Computed values

orthorhombic BaNi2Ga5 (Immm) | DFT-PBEsol | bulk modulus B 74 GPa